Simulation summary

crystal & space group & system & method & result \\
\hline
MnP-type palladium monogermanide & Pnma & - & rSCAN & near-Fermi-level density of states (DOS, window half-width ≈ 0.2 eV) 0.232 states/eV per atom \\
YSc$_2$In$_3$N$_6$ & Cm & -2.4% biaxial strain in the (001) plane & DFT (PBE) & lattice parameter a 16.61 Å; b 3.248 Å; unit cell dimension c 5.854 Å; density 6.717 g/cm3; ⟨d$_{NN}$⟩ 2.258 Å; min. In–1NN distance 2.249 Å \\
ScIrSb & P$\bar{6}$2m & - & DFT (PBEsol) & near-Fermi-level density of states (DOS, window half-width ≈ 0.2 eV) 0.570 states/eV per atom; VRH shear modulus G 55.12 GPa; Hill Young's modulus E$_H$ 148.2 GPa; second-order elastic constant C$_{11}$ 256.2 GPa; second-order elastic constant C$_{12}$ 128.8 GPa; second-order elastic constant C$_{13}$ 108.3 GPa \\
ordered PtIn$_{1.5}$Ga$_{0.5}$ & P$\bar{4}$m2 & - & DFT-LDA & theoretical E$_{gap}$ 0.00 eV \\
TaWRh$_6$ & P4/mmm & - & PET-OMat-S (machine-learned potential) & bulk elastic modulus 261 GPa \\
In2YAlN4 & Cm & - & PET-MAD-S 1.6 (machine-learned potential) & lowest optical-branch frequency at the BZ center (negative for an imaginary mode) 96.73 1/cm \\
FeNiO$_2$ & C2/m & - & DFT (PBEsol) & mean atomic volume 9.1 Å³ per atom \\
ordered Ga$_{0.625}$Al$_{0.375}$N & P3m1 & - & r2SCAN meta-GGA & mean atomic volume 11.0 Å³ per atom \\